DFT results

Within SG4, Ti3Nb3C4N2 (P4mm) is found to have a calculated electronic band gap of 0.0 eV.
N₂VY (P6₃/mmc) was studied in MS-B86bl, where its atomic volume equals 11 Å3/atom.
Within DFT (r2SCAN), AsIn₄PSb₂ (R3m) is found to have an enthalpy of formation of -0.3 eV atom⁻¹.
C₄NbSiTi₂ (P3m1) was studied in r2SCAN+D3(BJ), where its density of electronic states g(E) within roughly 0.2 eV on either side of the Fermi level equals 0.435 states/eV per atom.
I₄K₂Mg (I4/mmm) was studied in BLYP, where its m_e* equals 0.44 m0.
AgCu₂GaS₄ (I4̄2m) was studied in DFT (PBEsol), where its atomic volume equals 19 Å3/atom.
CuInSiS4 (I-4) (+0.5% biaxial strain in the (001) plane) was studied in r2SCAN+D4 (remark: without LO-TO splitting), where its ω_max(Γ) equals 526 cm⁻¹.
Within MACE-MPA-0 (machine-learned potential), rock-salt GaN (Fm3̄m) is found to have an energy relative to wurtzite of 505.7 meV/atom.
Within hybrid DFT (HSE06), Au₂CuFrSe₂ (C2/m) (keeping the FrAu₂CuS₂ lattice) is found to have a calculated smallest valence-to-conduction band gap at the same k-point of 2.534 eV.
L21 HfPd₂Sn was studied in MS2, where its atomic volume equals 17 Å3/atom.
Cd2ZrO4 (Imma) was studied in DFT (PBEsol), where its lowest zone-center optical phonon frequency (negative if imaginary) equals 44.49 cm⁻¹, its ε_∞ (isotropic average) equals 4.894 and its n_∞ (orientational average) equals 2.212.
AgSc₃Se₈Y₂ (R3m) was studied in hybrid DFT (HSE06) (remark: without LO-TO splitting), where its ω_max(Γ) equals 282 cm⁻¹.